First-principles data

C hopping along Si⁴⁺-O-Si⁴⁺ in amorphous SiO2 with an oxygen vacancy (across 40: Si-O-Si 150°) by PET-MAD (a learned potential) → energy after the jump minus energy before 0.0172 eV, hopping barrier 0.235 eV
a (10-11) grain boundary in Ru with C in hole 1 and S for its roomy atom, in a 2-fold cell by r2SCAN meta-GGA → segregation energy per defect -0.647 eV, excess volume ΔV/A 0.845 Å, specific grain boundary resistance 0.7679 fΩ m²
Ga substituting for Si in plane 2 (site 3, 4 Si neighbors) at the a-Zr0.50Si0.50/Si interface, sample 1 by PET-MAD (a learned potential, unrelaxed) → impurity segregation energy from the bulk 0.0472 eV
Al(CH3) + H3Si–PH2 insertion reaction by OrbMol (a learned potential, on PBE0 structures) → well depth of the reactant complex 11.10 kJ mol⁻¹, insertion TS energy relative to isolated reactants 117.87 kJ mol⁻¹, E(products) − E(reactants) -129.32 kJ mol⁻¹
Pb diffusion via the O-Ge-O path around site 28 in SiO2/Si(110) interface model D (Ge on a Si⁴⁺ site, Si-O-Si bond angles of 158° and 135°) by PET-MAD (a learned potential) → defect formation energy relative to the atom in c-Si 0.169 eV, hopping barrier 0.746 eV
oxygen adsorbed on Al(111) with a subsurface V layer by the mean of r2SCAN and BEEF-vdW → ΔE_ads(O, θ = 1/4 ML) -4.19 eV, O adsorption energy (θ = 1/4 → 1/2 ML) -4.47 eV, adsorption energy of oxygen on increasing the coverage from 1/2 to 1 ML -5.24 eV, change in work function at a coverage of 1/4 monolayer -0.01 eV, ν(O–surface) at 1/4 ML coverage 373 cm-1, energy of interchanging the first and second layers of the O-covered surface 0.55 eV atom⁻¹
SiHF + H3Si–Cl insertion reaction by OrbMol (a learned potential, on PBE0 structures) → well depth of the reactant complex 24.09 kJ mol⁻¹, insertion TS energy relative to isolated reactants 10.97 kJ mol⁻¹, E(products) − E(reactants) -186.56 kJ mol⁻¹
a Σ5(210) grain boundary in Cu with C in hole 1 and C in hole 2, in a 2-fold cell by PET-MAD (a learned potential, grain ang: 18, relaxed ang: 13) → segregation energy per defect -1.18 eV, excess volume ΔV/A 0.829 Å